* second transition state in the aqueous cleavage of the Ge-O bond of Ge(OH)3-OGe(OH)3 (a cluster model of GeO2) by acid hydrolysis with H3O⁺, 3 further explicit waters, etchant at 1 mol/L, associative path; at this point: H transfer: B3LYP-D4/C-PCM germanium–oxygen separation along the bond to the leaving group 1.900 Å, unsigned wavenumber of the imaginary mode 427 cm⁻¹
* aqueous Ge(OH)2F-OSiH3, before any attack on the bond shown by the dash: B3LYP-D4/C-PCM germanium–oxygen separation along the bond to the leaving group 1.743 Å
* gaseous Ge(OEt)4, name: tetraethoxygermane: ωB97X-D3(BJ) Ge–O interatomic distance (central atom to ligand) 1.755 Å, smallest angle subtended at germanium by two bonded oxygen atoms 106 degrees, largest ∠O–Ge–O 117 degrees
* first transition state in the aqueous cleavage of the Ge-O bond of Ge(OH)3-OSiH3 (a cluster model of SiGe's oxide) by HF with H3O⁺, 3 further explicit waters, etchant at 1 mol/L, its parts already together, associative path; at this point: Ge-F forms and H transfer: B3LYP-D4/C-PCM germanium–oxygen separation along the bond to the leaving group 1.794 Å, unsigned wavenumber of the imaginary mode 134 cm⁻¹, germanium–fluorine separation along the forming bond 2.409 Å, forming bond–leaving group bond angle 178 degrees
* the first intermediate in the aqueous cleavage of the Ge-O bond of GeF3-OSiH3 (a cluster model of SiGe's oxide) by OH⁻, 3 further explicit waters, etchant at 1 mol/L, associative path; at this point: adduct: B3LYP-D4/C-PCM germanium–oxygen separation along the bond to the leaving group 1.800 Å
* third transition state in the aqueous cleavage of the Ge-O bond of Ge(OH)3-OSiH3 (a cluster model of SiGe's oxide) by HF2⁻ with NH4⁺, 3 further explicit waters, etchant at 1 mol/L, its parts already together, associative path; at this point: Ge-O breaks: B3LYP-D4/C-PCM (remark: the vibrations don't confirm a saddle) germanium–oxygen separation along the bond to the leaving group 2.799 Å, unsigned wavenumber of the imaginary mode 21 cm⁻¹
* second intermediate in the aqueous cleavage of the Ge-O bond of Ge(OH)2F-OSiH3 (a cluster model of SiGe's oxide) by H2O2 (keeping its O-O bond), 3 further explicit waters, etchant at 1 mol/L, associative path; at this point: adduct: B3LYP-D4/C-PCM germanium–oxygen separation along the bond to the leaving group 2.047 Å
* the second intermediate in the aqueous cleavage of the Ge-O bond of Ge(OH)2F-OGe(OH)3 (a cluster model of GeO2) by HF, 3 further explicit waters, etchant at 1 mol/L, associative path; at this point: adduct: B3LYP-D4/C-PCM germanium–oxygen separation along the bond to the leaving group 1.776 Å
* the first intermediate in the aqueous cleavage of the Ge-O bond of Ge(OH)F2-OGe(OH)3 (a cluster model of GeO2) by H3PO4, 3 further explicit waters, etchant at 1 mol/L, associative path; at this point: adduct: B3LYP-D4/C-PCM germanium–oxygen separation along the bond to the leaving group 1.783 Å
* first TS of Ge-O cleavage (GeO2 cluster model GeCl3-OGeH3, etching species F⁻, aqueous), 3 further explicit waters, etchant at 1 mol/L, associative path; at this point: Ge-F forms: B3LYP-D4/C-PCM germanium–oxygen separation along the bond to the leaving group 1.733 Å, unsigned wavenumber of the imaginary mode 48 cm⁻¹, germanium–fluorine separation along the forming bond 3.102 Å, forming bond–leaving group bond angle 73 degrees
* first transition state in the aqueous cleavage of the Ge-O bond of GeH2(SiH3)-OH (a cluster model of SiGe) by H2O2 (keeping its O-O bond), 3 further explicit waters, etchant at 1 mol/L, associative path; at this point: Ge-O forms and 2 H transfers: B3LYP-D4/C-PCM germanium–oxygen separation along the bond to the leaving group 1.985 Å, unsigned wavenumber of the imaginary mode 210 cm⁻¹, germanium–oxygen separation along the forming bond 2.154 Å, forming bond–leaving group bond angle 168 degrees
* third transition state in the aqueous cleavage of the Ge-O bond of GeCl(OH)2-OGeH3 (a cluster model of GeO2) by F⁻, 3 further explicit waters, etchant at 1 mol/L, associative path; at this point: 2 H transfers: B3LYP-D4/C-PCM germanium–oxygen separation along the bond to the leaving group 1.891 Å, unsigned wavenumber of the imaginary mode 285 cm⁻¹